Calculated properties

crystal, method, remark, "E_th (thermochemical, 0 K) [eV]"
RuF(CO)2 + F⁺ + 2e⁻ channel in the electron ionization of gas-phase RuF2(CO)2, B2GP-PLYP-D3(BJ)//ωB97X-D3(BJ), not checked against measurements; a ground state's spin is unsure, 20.54
H-loss channel forming Sn(NH2)2⁻ in DEA to gaseous SnH(NH2)2, r2SCAN-D4//ωB97X-D3(BJ), not checked against measurements, 0.98
the gas-phase dissociative electron attachment e⁻ + GeCl3(NHMe) → GeCl3 + NHMe⁻, r2SCAN-D4//ωB97X-D3(BJ), not checked against measurements, 2.75
gas-phase dissociative ionization e⁻ + S(OMe)2 → S(OMe) + OCH3⁺ (rearranged) + 2 e⁻, ωB97M-V//ωB97X-D3(BJ), not checked against measurements, 9.88